1. W substituting for Si at the coincidence interface of tetragonal WSi2(110) with Ti-terminated TiN(111), one antisite atom per 0.71 nm², matched at 4:9 surface cells, rotated by 0.2°, TiN strained by 1.2% and 0.4%: RPBE (remark: the same calculation in r2SCAN missed its lab check; an idealized interface, with no sites tried inside the TiN; the conductor would break within itself first) Rice–Wang strengthening energy per antisite atom on the WSi₂ fracture surface (positive if strengthening, negative if embrittling) -0.88 eV
2. β-gallium oxide (#12), Ta_{Ga}, most favourable atomic arrangement for each defect charge: DD-r2SCAN (remark: the supercell may bias an open shell's anisotropy; not checked against measurements) minimum eigenvalue of the elastic dipole tensor P(q = +1), electron chemical potential at the VBM (positive for a defect that expands the host) 6.1 eV, middle eigenvalue of the elastic dipole tensor, charge state +1, EF at the valence band maximum (positive for lattice expansion) 7.6 eV, largest principal elastic dipole component, q = +1, Fermi level referenced to and set at the VBM (positive sign for lattice dilation) 11.6 eV
3. Al atom adsorbed on the mixed Al–Ru termination of CsCl-type RuAl(211), ideal, unreconstructed surface: RPBE (remark: the same calculation in r2SCAN missed its lab check on pure metals' adatoms; no saddle was resolved above the path's highest minimum; the saddle point is unconfirmed; this ideal face wouldn't be stable in equilibrium; uses lower magnetic states in which it wasn't relaxed) activation energy for migration along [011̄] 1.66 eV, Em⊥, migration barrier perpendicular to the [011̄] direction 1.46 eV
4. rock-salt tin arsenide (#225), cell and coordinates from the r²SCAN meta-GGA: PBEsol Sharvin conductance per unit area through the (001) plane 0.705 ×10¹⁵ S/m², Sharvin conductance per unit area through the (110) plane 0.808 ×10¹⁵ S/m², Sharvin conductance per unit area through the (111) plane 0.854 ×10¹⁵ S/m²
5. reaction H2* → 2 H* on Ir(111) precovered with 1.2 (MeCp) per nm², in-plane cell area 1.61 nm²: optB88-vdW//rev-vdW-DF2 (remark: not checked against measurements) reaction energy at infinite separation of the adsorbed species -0.68 eV
6. gaseous TiCl(OMe)2, name: chlorodimethoxotitanium: ωB97M-V//ωB97X-D3(BJ) Ti 3d character of the vertically ionized orbital 78 %, Ti 4s character of the vertically ionized orbital 14 %, ionized-orbital character not attributable to occupied free-atom shells (vertical ionization) 6 %, RMS radius of the orbital vacated by vertical ionization 1.2 Å
7. Cu (Fm-3m), in uniaxial strain normal to (100), lateral lattice held: RPBE (remark: past the first instability in r2SCAN) tensile Cauchy stress σ at a strain of 18% 17.5 GPa, tensile Cauchy stress σ at a strain of 21% 18.8 GPa, tensile Cauchy stress σ at a strain of 24% 19.7 GPa, tensile Cauchy stress σ at a strain of 27% 20.3 GPa, tensile Cauchy stress σ at a strain of 30% 20.6 GPa, tensile Cauchy stress σ at a strain of 33% 20.7 GPa
8. diamond cubic Si (Fd-3m), Bi on Si's site next to Sn on Si's site, charge +1, atom: Sn with 3 Si at 2.51 Å and 1 Bi at 2.79 Å, part of the defect: HSE06 ΔSCF on r2SCAN geometries (remark: such values missed their lab check, which had only other elements; one k-point can split like atoms by about 0.3 eV) Sn 3d XPS chemical shift vs. Sn on the Si site (q = 0) 0.53 eV
9. pre-reaction complex in the gas-phase reaction of Al(CH₃)₃ with Si(NH₂)₄ to give Al(NHSi(NH₂)₃)(CH₃)₂ and CH₄, singlet; second reactant: a molecular model of an amino group; surface modeled: silicon nitride: ωB97X-D3(BJ) aluminum–carbon distance for the bond that the reaction cleaves 1.98 Å, Mayer bond order of the reaction's scissile Al–C bond 1.04, hydrogen–nitrogen distance for the bond that the reaction cleaves 1.02 Å, Mayer bond order of the reaction's scissile H–N bond 0.91, distance between the Al and N atoms that become bonded in the reaction 2.07 Å, Mayer bond order (MBO) of the Al–N bond created during the reaction 0.51
10. cleavage of hydrogen from surface-bound CHNH, with CNH and H both staying adsorbed, on C54-TiSi₂(111) terminated by silicon: harmonic transition-state theory on RPBE//rev-vdW-DF2 log10 kf(200 °C) in s⁻¹ -2.3, log10 kf(300 °C) in s⁻¹ 0.4, log10 kf(400 °C) in s⁻¹ 2.3
11. a free-standing (001) film of 4 cation layers cut from polar orthorhombic (Pca21) ZrO2, polar axis c, bare, faces named by its polarization as cut: r2SCAN+rVV10 (remark: not checked against measurements; the film left that phase as it relaxed, and what it became depends on the search) ⟨dM–O⟩ for μ_2-O at the positive polar surface 2.04 Å, ⟨q_Bader⟩ of O_2c at the positive polar surface -1.28 e, ⟨dM–O⟩ for μ_3-O at the positive polar surface 2.07 Å, ⟨q_Bader⟩ of O_3c at the positive polar surface -1.30 e, ⟨dM–O⟩ for μ_4-O at the positive polar surface 2.26 Å, ⟨q_Bader⟩ of O_4c at the positive polar surface -1.37 e
12. c-indium oxide, S_{O}, charge 0, atom: O with 4 In at 2.15 to 2.23 Å, 2.9 Å from the defect: PBEsol ΔSCF on r2SCAN geometries (remark: such values missed their lab check) change in oxygen 1s binding energy from its perfect-crystal value -0.19 eV
13. Al(C₂H₅)₃F(ads) → Al(C₂H₅)₃(ads) + F(ads) on Al-terminated γ-TiAl(110): rev-vdW-DF2 (remark: the surface itself rearranges; DFT didn't follow the whole path) Al-F separation at the saddle point for the dissociating bond 2.05 Å, modulus of the imaginary harmonic frequency of the transition structure on a rigid slab 62 cm^-1, Q_ads^TS (Bader, net) -1.14 e, ΔZPE‡ (forward) 0.01 eV
14. InGaZnO₄ in the amorphous phase, In atom (neighbours O at 2.04, 2.04, 2.12 and 2.13 Å; nearest metal Zn at 3.08 Å; 2.44 Å from the defect) at an O vacancy (charge +1; the missing O was bonded to 2 In, 1 Ga and 1 Zn; nearest metals Zn at 2.2 Å, In at 2.2 Å, In at 2.4 Å, Ga at 2.8 Å and Zn at 3.2 Å): r²SCAN (remark: not checked against measurements; a learned potential made the glass; it may ionize in a larger cell; this method's Ga and In couplings were 30 to 70% too small in two measured radicals; the isotropic part lacks core polarization; this form is never the stable one in HSE06) isotropic part of the ¹¹⁵In hyperfine tensor 363 MHz, smallest-magnitude principal value of the ¹¹⁵In hyperfine tensor 352 MHz, intermediate-magnitude principal value of the ¹¹⁵In hyperfine tensor 355 MHz, largest-magnitude principal value of the ¹¹⁵In hyperfine tensor 384 MHz
15. CH₃CNHCH₂(ads) on Rh(111): rev-vdW-DF2 q_ads (Bader) -0.18 e, Δφ on adsorption at 1.01 nm² per adsorbate -0.97 eV, maximum harmonic vibrational wavenumber of the adsorbate 3279 cm^-1
16. C interstitial in a stack of monoclinic HfO₂(001) between two Ti₃AlC(001) electrodes, electrode outer plane, interface 1, 7.5×10¹³/cm²: HSE06 (remark: one site in one model; run without spin; not checked against measurements) formation energy at the electrode's Fermi level (against graphite) -1.28 eV
17. wurtzite Al₀.₈₃Sc₀.₁₇N alloyed with Y at 12.5% of the cation sites, fully relaxed, single Al₃₄Sc₈Y₆N₄₈ SQS, single domain: r²SCAN (remark: not checked against measurements) elastic modulus C11 290 GPa, elastic modulus C12 144 GPa, elastic modulus C13 124 GPa, elastic modulus C33 232 GPa, elastic modulus C44 96 GPa
18. wurtzite AlN alloyed with Gd at 8.33% of the cation sites, (0001) film, equibiaxial strain -1%, one SQS realization, cell contents Al₄₄Gd₄N₄₈: r²SCAN (remark: not checked against measurements) clamped static relative permittivity perpendicular to the c axis 8.45, εzz (static, z ∥ c) at constant strain 10.11
19. the reaction Mo(N(CH3)2)4* → Mo(CH3NCH2)(N(CH3)2)3* + H* on Si-terminated tetragonal MoSi2(112): RPBE//rev-vdW-DF2 apparent activation energy relative to the gas-phase reactant 1.52 eV
20. gaseous AlCl3(NH3), name: amminetrichloroaluminium: binary-encounter-Bethe (BEB) theory on Hartree-Fock orbitals with an ωB97M-V threshold (remark: not checked against measurements) total electron-impact ionization cross section at 12 eV 0.127 Å², total electron-impact ionization cross section at 15 eV 1.89 Å², total electron-impact ionization cross section at 20 eV 5.44 Å², total electron-impact ionization cross section at 30 eV 10.2 Å², total electron-impact ionization cross section at 50 eV 14.0 Å², total electron-impact ionization cross section at 70 eV 14.6 Å²
21. dimerized (100) surface of Si₀.₅Ge₀.₅ with (2×1) periodicity and one hydrogen atom adsorbed on each dimer atom, F atom (bonded to Si of the surface) of reacted NF3 (split into F2N (on Ge) and F (on Si)), areal coverage of 0.82 per square nanometer: PBEsol ΔSCF on r2SCAN+rVV10 geometries (remark: one random arrangement of the alloy; other products may be lower) F 1s XPS binding energy referred to the vacuum level of the surface before adsorption and calibrated to a single measured peak 690.23 eV
22. 2H-aluminum nitride, Nᵢ-Nᵢ, charge +2, atom: Al with 5 N at 1.79 to 2.32 Å and 2 Al at 2.60 to 2.61 Å, 1.8 Å from the defect: PBEsol ΔSCF on r2SCAN geometries (remark: such values missed their lab check, which had only other elements) change in aluminum 2p binding energy from its perfect-crystal value 1.26 eV
23. encounter complex of IrF₆ and HN(CH₃)₂ in the gas-phase protolysis yielding Ir(N(CH₃)₂)F₅ and HF, quartet state: PBE0-D3(BJ)//ωB97X-D3(BJ) (remark: not checked against measurements; strong spin-orbit coupling is left out) enthalpy minus the summed enthalpies of the isolated reactants, all at 298 K -137.5 kJ mol⁻¹
24. amorphous In-Ga-Zn oxide (In:Ga:Zn = 1:1:4), Zn atom (bonded to 5 O; 3.67 Å from the defect) at an O vacancy holding one H (charge +1; as H on metal; the missing O was bonded to 2 Ga and 1 Zn; nearest metals Zn at 1.9 Å, Ga at 1.9 Å, Ga at 1.9 Å, Ga at 3.2 Å and Ga at 3.4 Å): r²SCAN (remark: such values missed their lab check; a learned potential made the glass) zinc-67 quadrupolar coupling C_Q -3.5 MHz, quadrupolar asymmetry 0.21